Computed values

Calculations on arsenic replacing gallium (As_Ga) in β-Ga₂O₃ (octahedral Ga site, neutral charge state, defect concentration 1 × 10²⁰ cm⁻³) with PBEsol (partly with r2SCAN force constants) + T-matrix and Boltzmann transport (remark: the same calculation in r2SCAN missed its lab check) yield a mean phonon-defect scattering rate from the mass change alone (1.5 THz) of 0.0029 ns⁻¹, a mean phonon-defect scattering rate from the mass change alone (2 THz) of 0.012 ns⁻¹, a mean phonon-defect scattering rate from the mass change alone (3 THz) of 0.065 ns⁻¹, a mean phonon-defect scattering rate from the mass change alone (4 THz) of 0.45 ns⁻¹ and a mean phonon-defect scattering rate from the mass change alone (6 THz) of 0.33 ns⁻¹.
Calculations on a neutral Pb atom on Si's site in hydrogen-terminated Si(001)-2×1 surface with an in-plane strain of −3.0% (in-plane supercell area of 2.22 nm²) with r2SCAN+rVV10 (remark: this method missed its lab check) yield a segregation energy from the ninth atomic layer to the top atomic layer (negative if favourable) of -0.27 eV, a segregation energy from the ninth atomic layer to the second atomic layer (negative if favourable) of -0.28 eV, a segregation energy from the ninth atomic layer to the third atomic layer (between the dimer rows) (negative if favourable) of -0.27 eV, a segregation energy from the ninth atomic layer to the third atomic layer (under a dimer row) (negative if favourable) of -0.02 eV, a segregation energy from the ninth atomic layer to the fourth atomic layer (between the dimer rows) (negative if favourable) of -0.26 eV and a segregation energy from the ninth atomic layer to the fourth atomic layer (under a dimer row) (negative if favourable) of 0.18 eV.
Calculations on the aqueous cleavage of the Si-O bond of Si(C3H7)(OH)2-OSiH3 (a cluster model of a low-k film or a silane's monolayer) by HF (associative attack at 1 molar etchant, with 3 more water molecules included explicitly) with ωB97M-V/SMD//B3LYP-D4 (remark: this method missed its lab check; the change with temperature is unreliable) yield a Gibbs energy barrier at 80 °C (largest rise from the reactants or any minimum reached first) of 75.4 kJ/mol and a log10 of the Eyring rate per bond in s⁻¹ (80 °C, 1 mol/L of etchant) of 1.7.
With PBE0-D3(BJ)//ωB97X-D3(BJ), we obtain for the gas-phase oxidative addition Ir(EtCp) + H2O → IrH(EtCp)(OH) (remark: the same calculation in ωB97M-V missed its lab check on activation energies; strong spin-orbit coupling is left out) an activation enthalpy at 298 K (from separated reactants, triplet path) of -39.9 kJ/mol.
With DFT (r2SCAN), we obtain for Si on Al's site in alpha-Al2O3 in R-3c (charge +1) a displacement of Si from the lattice site of 0.05 Å.
Calculations on the gas-phase reaction SiCl4 → SiCl3 + Cl with a collision-limit estimate on ωB97M-V//PBE0-D3(BJ) (remark: not checked against measurements) yield a log10 of an upper bound on the high-pressure rate constant in s⁻¹ (200 °C) of -33.1, a log10 of an upper bound on the high-pressure rate constant in s⁻¹ (300 °C) of -24.3 and a log10 of an upper bound on the high-pressure rate constant in s⁻¹ (400 °C) of -18.0.
With ωB97M-V//ωB97X-D3(BJ), we obtain for gaseous Mo(CO)5(PF3) (name: pentacarbonyl(trifluorophosphine)molybdenum) a share of the extra electron's orbital in the relaxed anion that lies outside the free atoms' occupied shells of 9 % and a root-mean-square radius of the extra electron's orbital in the relaxed anion of 2.4 Å.
Calculations on gaseous GeF4(thf) (name: tetrafluoro(tetrahydrofuran)germanium) with ωB97M-V without VV10//ωB97X-D3(BJ) yield a dipole moment of 6.90 D.
With optB88-vdW//rev-vdW-DF2, we obtain for the conversion of surface-bound TiCpCl3 and Al(CH₃)₂Cl to surface-bound TiCpCl2 and Al(CH₃)₂Cl₂ on the aluminum-terminated (110) face of γ-phase TiAl (remark: the same calculation in rev-vdW-DF2 missed its lab check; the program warned about an electronic state; a lower minimum lies just before the saddle; only an estimate, as no saddle converged; further bonds break past the saddle) an activation barrier from the separately adsorbed reactants of 0.16 eV.
With TASK, we obtain for Al on In's site with added H near the interface of amorphous Al2O3 on amorphous In3GaZn2O8 (2.3 Å into the amorphous In3GaZn2O8 from interface 1) (remark: one site in one model; one charge is only metastable; the glass itself may hold the carrier; the same calculation in HSE06 missed its lab check) a transition level above valence band of amorphous In3GaZn2O8 (+1/0) of 3.01 eV and a transition level above valence band of amorphous In3GaZn2O8 (+1/-1) of 2.42 eV.
With LC-ωPBE-D3(BJ)/SMD//B3LYP-D4, we obtain for the aqueous cleavage of the Si-Si bond of Si(SiH3)(PH2)(OH)-SiH3 (a cluster model of silicon with phosphorus) by OH⁻ (associative attack at 1 molar etchant, with 3 more water molecules included explicitly) (remark: this method missed its lab check) a Gibbs energy of the reactant complex relative to the separated reactants (25 °C) of -14.1 kJ/mol, a Gibbs energy of the first transition state relative to the separated reactants (Si-O forms, 25 °C) of 48.0 kJ/mol, a Gibbs energy of the first intermediate relative to the separated reactants (adduct, 25 °C) of 10.8 kJ/mol, a Gibbs energy of the second transition state relative to the separated reactants (Si-Si breaks, 25 °C) of 40.5 kJ/mol, a Gibbs energy of the second intermediate relative to the separated reactants (with the bond broken and a new group on the center, 25 °C) of 16.6 kJ/mol and a Gibbs energy of the third transition state relative to the separated reactants (H transfer, 25 °C) of 18.3 kJ/mol.
Calculations on an interstitial silver atom (Agᵢ) in cubic O₃Y₂ in Ia3̄, No. 206 with hybrid DFT (HSE06) (remark: a lower state may be missing; the carriers may be the host's own; less sure for a partly filled d or f shell; a charge may not be stable; the host's gap may be too narrow; this method missed its lab check) yield a transition level above valence band (+3/+2) of 0.36 eV and a transition level below conduction band (+3/+2) of 5.29 eV.
Calculations on sulfur replacing oxygen (S_O) in B-Nb₂O₅ (8f Wyckoff site, 2 Nb neighbours, mean distance 1.94 Å) with hybrid DFT (HSE06) yield a distance from the S atom to its nearest neighbour, O (charge +6) of 1.48 Å, a displacement of the S atom from the lattice site (charge +6) of 1.58 Å, a distance from the S atom to its nearest neighbour, O (charge +4) of 1.55 Å, a displacement of the S atom from the lattice site (charge +4) of 1.52 Å, a distance from the S atom to its nearest neighbour, Nb (charge 0) of 2.18 Å and a displacement of the S atom from the lattice site (charge 0) of 0.47 Å.
With HISS, we obtain for a substitutional sulfur dopant (S_Ge) in Ge (total magnetic moment 1 μB for q = +1 and 0 μB for q = 0) (remark: it has rearranged away from the named sites) a mass-weighted displacement ΔQ between the charge states (+1/0) of 7.47 amu^½ Å and a largest displacement of an atom between the charge states (+1/0) of 1.01 Å.
With ωB97X-D3(BJ), we obtain for gaseous Se(OEt)2⁺ (doublet, cation of: diethoxoselenium) a shortest Se-O distance (center to ligand) of 1.688 Å, a longest Se-O distance (center to ligand) of 1.710 Å and a O-Se-O angle of 100 degrees.
Calculations on Au on C's site in 4H-SiC in P63mc (4H polytype, hexagonal (h) C site, charge +1, no free-carrier scattering, 1e20 defects/cm³) with r2SCAN + T-matrix and Boltzmann transport (remark: this method missed its lab check on dopants that give free carriers) yield a mean phonon-defect scattering rate from the mass change alone (2 THz) of 5.2 ns⁻¹, a mean phonon-defect scattering rate from the mass change alone (3 THz) of 70 ns⁻¹, a mean phonon-defect scattering rate from the mass change alone (4 THz) of 860 ns⁻¹, a mean phonon-defect scattering rate from the mass change alone (6 THz) of 130 ns⁻¹, a mean phonon-defect scattering rate from the mass change alone (8 THz) of 62 ns⁻¹ and a mean phonon-defect scattering rate from the mass change alone (12 THz) of 79 ns⁻¹.
With PBEsol + Kubo-Greenwood, we obtain for hydrogen atoms inserted at random interstitial positions in Al₂Cu in I4/mcm, No. 140 (concentration of 11.9 per 100 host sites, no thermal vibrations, isotropic average) (remark: not checked against measurements) a residual resistivity of 20.3 μΩ cm and a residual resistivity per defect concentration of 1.7 μΩ cm per % of sites.
With r2SCAN+rVV10 on rescaled PBEsol geometries, we obtain for the densely packed, square-faceted A step on the (111) facet of Rh in Fm3̄m, No. 225 (unreconstructed, monatomic step, from vicinal (557), terrace width 13.1 Å) (remark: this method missed its lab check; run without spin, though a magnetic state lies lower) a step formation energy per period of 564 meV and a step formation energy per length of 210.3 meV/Å.
Calculations on a free-standing (100) film of 12 cation layers cut from antipolar orthorhombic (Pbca) Hf0.5Zr0.5O2 (indexed on a 10.0 × 5.2 × 5.1 Å cell, Hf and Zr in alternate planes, bare) with one-shot HSE06 on r2SCAN+rVV10 orbitals and geometries (remark: not checked against measurements) yield a surface energy (mean of both faces) of 1.85 J/m2, an energy relative to the bulk monoclinic (P21/c) phase of 309.4 meV per cation and an energy of the crystal that it was cut from relative to the bulk monoclinic (P21/c) phase of 54.8 meV per cation.
Calculations on the step running along the [011] direction on the (100) facet of NTi in Fm3̄m, No. 225 (no reconstruction, monolayer-high) with LDA on rescaled PBEsol geometries (remark: not checked against measurements; not resolved from the numerical error) yield a step-step repulsion coefficient A (in an energy per length of A/w² for terraces of width w) of 939 meV Å.
Calculations on TiO₂ in the rutile structure with Ti partially replaced by Al and Ta (1 and 1, respectively, in 8 formula units) (lowest-energy configuration found, (101) film coherently strained to SnO₂, space group P1, ideal rutile axes) with DFT-LDA (remark: not checked against measurements; for one orientation of the dopants; undoped rutile TiO2 comes out much too soft; includes local shifts around the defects) yield a mean polar displacement of Ti along a of 0.037 Å, a mean polar displacement of Ti along b of 0.009 Å, a mean polar displacement of Ti along c of 0.013 Å and an ionic polarization from formal charges of 5.0 μC/cm².
With optB88-vdW//rev-vdW-DF2, we obtain for SiH4 adsorbed on Ni-terminated δ-Ni2Si(100) (axes b < a < c) (remark: the same calculation in rev-vdW-DF2 missed its lab check) an adsorption energy (negative if bound) of -1.55 eV.
With RPBE//PBE0-D3(BJ), we obtain for the gas-phase reaction cyclo[CH(SiCl3)CHCHCHCH] → cyclo[C(SiCl2)CHCHCHCH] + HCl (remark: not checked against measurements) a reaction enthalpy at 298 K of 236.9 kJ/mol.
With HSE06 on r2SCAN+rVV10 geometries, we obtain for a 5-layer stack of WS2 in AbA BcB CbC BcB CaC stacking (stacking listed bottom to top, anions in uppercase) (remark: not checked against measurements) a conduction band minimum relative to the vacuum above (at K) of -3.897 eV, a share of the conduction band minimum on layer 1 from the bottom of 100 %, a share of the conduction band minimum on layer 2 from the bottom of 0.00 %, a share of the conduction band minimum on layer 3 from the bottom of 0.00 %, a share of the conduction band minimum on layer 4 from the bottom of 0.00 % and a share of the conduction band minimum on layer 5 from the bottom of 0.00 %.